Calculated properties

MgRh3In2(110) surface (P4/mmm), 4.5 Å film | GGA-PBEsol | density of states within about 0.2 eV of the Fermi energy 0.918 states/eV per atom
Zr2AgAl2(100) surface (P4/mbm), 9.9 Å film | r²SCAN | density of states within about 0.2 eV of the Fermi energy 0.648 states/eV per atom
Nb3CN2 (P-62m) | r²SCAN | density of states within about 0.2 eV of the Fermi energy 0.432 states/eV per atom
Ca2RuZn6(0001) surface (P-3m1), 17.4 Å film | GGA-PBEsol | density of states within about 0.2 eV of the Fermi energy 0.492 states/eV per atom
Pt3Ag2 (I4/mmm) | optB88-vdW | density of states within about 0.2 eV of the Fermi energy 1.110 states/eV per atom
Fe5Co3PdNi(110) surface (P4mm), 5.7 Å film | HSE06 | density of states within about 0.2 eV of the Fermi energy 0.231 states/eV per atom | near-E_F spin polarization 1.22 % | largest atomic spin magnetic moment 3.396 μB
ZrCu2Ga (Fm-3m), (110) surface, 6.5 Å film | r²SCAN | density of states within about 0.2 eV of the Fermi energy 0.564 states/eV per atom
Mn3Ga2Al2 (C2/m) | r²SCAN | density of states within about 0.2 eV of the Fermi energy 0.530 states/eV per atom | near-E_F spin polarization -30.08 % | largest atomic spin magnetic moment 3.084 μB